Q: What does PBEsol give for layered hexagonal (held flat) GaN with Zn on 6.25% of the cation sites and Mo on 2.08% of the cation sites (stress-free, one quasi-random Ga44Zn3MoN48 cell) (remark: not checked against measurements)?
A: The lattice constant a is 3.312 Å and the unit-cell parameter c is 4.739 Å.

Q: What does r2SCAN give for NiAs-type BiNi?
A: The a is 4.117 Å and the c-axis length is 5.241 Å.
In the lab, BiNi (P63/mmc) shows a = 4.07, c = 5.35 Å (NiAs type).

Q: What does r2SCAN give for Ge (space group Fd$\bar{3}$m) (under a constant hydrostatic pressure of 8 GPa)?
A: The a is 5.512 Å.

Task: estimate the r2SCAN+rVV10 result for Nd-doped zinc-blende AlN (25% of cations replaced) (stress-free, one quasi-random Al36Nd12N48 cell) (remark: not checked against measurements).
Answer: lattice constant a 4.627 Å

Task: estimate the PBEsol result for Gd-doped zinc-blende Al$_{0.75}$Sc$_{0.25}$N (8.33% of cations replaced) (stress-free, one quasi-random Al32Sc12Gd4N48 cell) (remark: not checked against measurements).
Answer: lattice constant a 4.567 Å

Task: estimate the r2SCAN result for zinc blende Al$_{0.83}$Sc$_{0.17}$N with O on 12.5% of the anion sites and compensating vacancies on 4.17% of the cation sites (stress-free, one quasi-random Al38Sc8N42O6 cell) (remark: not checked against measurements).
Answer: lattice constant a 4.436 Å

Q: What does r2SCAN+rVV10 give for wurtzite AlN with Sc on 25% of the cation sites (stress-free, one quasi-random Al36Sc12N48 cell)?
A: The lattice constant a is 3.220 Å and the unit-cell parameter c is 4.997 Å.

Task: estimate the r2SCAN result for wz-Al$_{0.83}$Sc$_{0.17}$N with a cation-site Lu concentration of 2.08% (stress-free, one quasi-random Al39Sc8LuN48 cell) (remark: not checked against measurements).
Answer: lattice constant a 3.194 Å and unit-cell parameter c 5.028 Å

Task: estimate the LDA result for Zn-doped rocksalt Al$_{0.75}$Sc$_{0.25}$N with 12.5% cation substitution and charge-compensating vacancies on 4.17% of the nitrogen sites (stress-free, one quasi-random Al30Sc12Zn6N46 cell) (remark: not checked against measurements).
Answer: lattice constant a 4.169 Å

Task: estimate the LDA result for perovskite CaTiO3 ((110) film at 0% biaxial strain, space group P-1, pseudocubic axes a ≤ b) (remark: not checked against measurements).
Answer: a 3.758 Å, b-axis length 3.774 Å, c-axis length 3.767 Å, formula-unit volume 53.42 Å^3, average M–X–M angle between connected octahedra 153.1 degrees and maximum angular distortion of the unit cell from 90° 0.5 degrees

Q: What does r2SCAN give for zinc blende AlN doped with Hf on 12.5% of cation sites, charge-compensated by cation vacancies on 4.17% of cation sites (stress-free, one quasi-random Al40Hf6N48 cell) (remark: not checked against measurements)?
A: The lattice constant a is 4.432 Å.

Task: estimate the LDA result for Al$_{0.75}$Sc$_{0.25}$N, layered hexagonal, buckling suppressed by constraint, Ge dopant on 12.5% and compensating V$_{cation}$ on 4.17% of cation sites (stress-free, one quasi-random Al28Sc12Ge6N48 cell) (remark: not checked against measurements).
Answer: lattice constant a 3.382 Å and unit-cell parameter c 4.245 Å

Task: estimate the LDA result for polar orthorhombic (Pca21) ZrO2 with Lu on 6.25% of the cation sites and compensating vacancies on 1.56% of the O sites (stress-free, one quasi-random Zr30Lu2O63 cell) (remark: not checked against measurements).
Answer: lattice constant a 5.215 Å, b-axis lattice constant 5.026 Å and unit-cell parameter c 5.054 Å

Q: What does PBEsol give for sphalerite-type Al$_{0.67}$Sc$_{0.33}$N with Ca and Si occupying 4.17% and 4.17% of the cation sublattice, respectively (stress-free, one quasi-random Al28Sc16Si2Ca2N48 cell) (remark: not checked against measurements)?
A: The lattice constant a is 4.555 Å.

Task: estimate the r2SCAN result for Ga$_{0.75}$Sc$_{0.25}$N in the flat-layer P6_3/mmc-type hexagonal structure (planarity imposed), 8.33% of cation sites occupied by La (stress-free, one quasi-random Ga32Sc12La4N48 cell) (remark: not checked against measurements).
Answer: lattice constant a 3.494 Å and unit-cell parameter c 4.717 Å

Task: estimate the PBEsol result for zinc-blende BP (space group F-43m).
Answer: a 4.521 Å
When BP (F-43m) is measured, a = 4.54 Å (300 K).